DFT results

Crystal	Symmetry	Case	Functional	Remark	Result
ferroelectric orthorhombic hafnium dioxide	-	strontium atom occupying a hafnium lattice site (Sr_Hf), spin-polarized, total moment 1 μB at charge state -1 and 0 μB at charge state -2	HSE06	one charge is never the lowest (negative U); from an extrapolated curve; such barriers missed their lab check, and real ones can be far lower	Marcus barrier for conduction-band electron capture by the -1 charge state 2.21 eV; classical activation energy for hole capture at charge -2, from the CC diagram 0.00 eV; Marcus-theory energy barrier to hole capture, initial charge -2 0.02 eV
anatase titania	-	iron atom occupying a titanium lattice site (Fe_Ti), spin-polarized, total moment 4 μB at charge state +2 and 3 μB at charge state +1	HSE06	the same atoms are lower as another defect; the spin is unsure; the carrier changes its orbital on the way; the host also self-traps holes; such barriers missed their lab check, and real ones can be far lower	Marcus-theory energy barrier to hole capture, initial charge +1 0.03 eV
4H-silicon carbide	#186	oxygen interstitial (O_i), total spin moment of 1 μB in the +1 charge state and 0 μB in the 0 charge state, with a metastable structure in the 0 charge state	r2SCAN	from an extrapolated curve; such barriers missed their lab check, and real ones can be far lower	Marcus-theory energy barrier to hole capture, initial charge 0 0.17 eV
beta-gallia	#12	molybdenum atom occupying a gallium lattice site (Mo_Ga), Ga sublattice position coordinated by 6 O atoms, mean separation 2.00 Å, total spin magnetization 2 μB (charge state +1), 3 μB (charge state 0)	DD-r²SCAN	the host also self-traps holes; such barriers missed their lab check, and real ones can be far lower	Marcus-theory energy barrier to hole capture, initial charge 0 1.57 eV
ordered Hf0.5Zr0.5O2	#7	hydrogen–magnesium defect pair (H_i–Mg_Hf), total spin moment of 1 μB in the 0 charge state and 0 μB in the -1 charge state, with a metastable structure in the 0 charge state	HSE06	one charge is never the lowest (negative U); from an extrapolated curve; such barriers missed their lab check, and real ones can be far lower	Marcus barrier for conduction-band electron capture by the 0 charge state 1.79 eV
diamond cubic Si	Fd-3m	Bi on Si's site next to Bi on Si's site, net spin 0 μB at charge +2 and 1 μB at charge +1	HSE06	one charge is never the lowest (negative U); the pair isn't bound at some charges; depends on the cell's size; such barriers missed their lab check, and real ones can be far lower	Marcus barrier for conduction-band electron capture by the +2 charge state 1.93 eV
beta-silicon nitride	-	vacancy–hafnium defect pair (V_N–Hf_Si), N sublattice position coordinated by 3 Si atoms, mean separation 1.73 Å, total spin magnetization 0 μB (charge state +1), 1 μB (charge state 0)	HSE06	such barriers missed their lab check, and real ones can be far lower	Marcus barrier for conduction-band electron capture by the +1 charge state 2.24 eV; classical activation energy for hole capture at charge 0, from the CC diagram 0.63 eV; Marcus-theory energy barrier to hole capture, initial charge 0 0.49 eV
cubic diamond (carbon)	-	nitrogen interstitial (N_i), spin-polarized, total moment 0 μB at charge state +1 and 1 μB at charge state 0	HSE06	other motions may carry the capture; such barriers missed their lab check, and real ones can be far lower	Marcus-theory energy barrier to hole capture, initial charge 0 0.61 eV
monoclinic zirconium oxide	-	nitrogen atom occupying an oxygen lattice site (N_O), O sublattice position coordinated by 3 Zr atoms, mean separation 2.09 Å, total spin magnetization 0 μB (charge state +1), 1 μB (charge state 0)	HSE06	one charge is never the lowest (negative U); a lower electronic state was found; one vibration describes it poorly; the host also self-traps holes; from an extrapolated curve; such barriers missed their lab check, and real ones can be far lower	Marcus-theory energy barrier to hole capture, initial charge 0 0.09 eV